compound & case & functional & remark & result \\
\hline
bare cubic TaN(100), distorted & C atom (bonded to 2 H, C and S) of intact adsorbed BuSH, coverage 0.65 per nm² & r²SCAN ΔSCF on r²SCAN+rVV10 geometries & not checked against measurements; the thin slab distorts; the surface is metastable, as it has a lower form; the slab is probably too thin, so it may be 0.4 eV off & core-level C 1s binding-energy shift (relative to C bonded to 2 H, C and S in gaseous BuSH, after adding the adsorbate-free surface's work function) -1.75 eV; initial-state part of the C 1s shift (relative to C bonded to 2 H, C and S in gaseous BuSH, after adding the adsorbate-free surface's work function) 0.96 eV; final-state (screening) part of the C 1s shift (relative to C bonded to 2 H, C and S in gaseous BuSH, after adding the adsorbate-free surface's work function) -2.71 eV \\
bare Pt(111) & C atom (in CH3; bonded to 3 H, and to Pt of the surface; one of 2 alike) of reacted AlMe3 (split into CH3Al (on Pt) and 2 × CH3 (on Pt)), coverage 0.94 per nm² & PBEsol ΔSCF on r²SCAN+rVV10 geometries & not checked against measurements; other products may be lower & C 1s CLS (reference: C bonded to 3 H and Al in TMAl gas, WF of the adsorbate-free surface added) -0.69 eV \\
SiO$_{2}$(101) (α-cristobalite, single SiOH: 4.9 nm⁻²) & C atom (in C4H11N2, which has no bond to the surface; bonded to 3 H and N; one of 2 alike) of reacted N,N'-dimethylacetamidine (turned into C4H11N2 (with H from the slab, with no bond to the surface)), coverage 0.61 per nm² & PBEsol ΔSCF on r²SCAN+rVV10 geometries & not checked against measurements; other products may be lower & core-level C 1s binding-energy shift (relative to C bonded to 3 H and N in gaseous HMe-amd, a mean over 2 such atoms) 0.80 eV \\
clean (0001)-oriented α-Al$_{2}$O$_{3}$ surface & C atom (in C4H12NSi; bonded to 3 H and N; one of 2 alike) of reacted SiMe2(NMe2)2 (split into C4H12NSi (on Al and O) and C2H6N (on Al)), coverage 0.73 per nm² & PBEsol ΔSCF on r²SCAN+rVV10 geometries & not checked against measurements; other products may be lower & ΔE$_{b}$(C 1s) vs. C bound to 3 H and one N in gaseous (CH3)2Si[N(CH3)2]2 -0.14 eV \\
bare Cu(100) & C atom (bonded to 2 H and C, and to Cu of the surface; one of 2 alike) of intact adsorbed C2H4, coverage 0.99 per nm² & PBEsol ΔSCF on r²SCAN+rVV10 geometries & not checked against measurements & work-function-corrected C 1s BE shift (adsorbate-free surface Φ added) relative to C bonded to 2 H and C in gas-phase C$_{2}$H$_{4}$ -2.15 eV \\
bare TiO$_{2}$ anatase (101) surface & C atom (bonded to 2 C and N) of intact adsorbed aniline, coverage 0.86 per nm² & PBEsol ΔSCF on r²SCAN+rVV10 geometries & not checked against measurements & C 1s XPS chemical shift with respect to aniline in the gas phase (C bonded to N and 2 C) -0.11 eV \\
clean W(110) surface & C atom (bonded to O and Ru, and to 3 W of the surface; one of 2 alike) of intact adsorbed tricarbonyl(1,3-cyclohexadiene)ruthenium, coverage 0.88 per nm² & r²SCAN ΔSCF on r²SCAN+rVV10 geometries & not checked against measurements; partly dissociated, with a bond stretched by over 18% & core-level C 1s binding-energy shift (relative to C bonded to O and Ru in gaseous Ru(chd)(CO)3, after adding the adsorbate-free surface's work function) -3.48 eV; initial-state part of the C 1s shift (relative to C bonded to O and Ru in gaseous Ru(chd)(CO)3, after adding the adsorbate-free surface's work function) -0.08 eV; final-state (screening) part of the C 1s shift (relative to C bonded to O and Ru in gaseous Ru(chd)(CO)3, after adding the adsorbate-free surface's work function) -3.40 eV \\
bare Ru(0001) & C atom (bonded to 3 H and N; one of 8 alike) of intact adsorbed Hf(NMe2)4, coverage 0.99 per nm² & r²SCAN ΔSCF on r²SCAN+rVV10 geometries & not checked against measurements & core-level C 1s binding-energy shift (relative to C bonded to 3 H and N in gaseous Hf(NMe2)4, a mean over 8 such atoms, after adding the adsorbate-free surface's work function) -0.36 eV; initial-state part of the C 1s shift (relative to C bonded to 3 H and N in gaseous Hf(NMe2)4, a mean over 8 such atoms, after adding the adsorbate-free surface's work function) 2.07 eV; final-state (screening) part of the C 1s shift (relative to C bonded to 3 H and N in gaseous Hf(NMe2)4, a mean over 8 such atoms, after adding the adsorbate-free surface's work function) -2.43 eV \\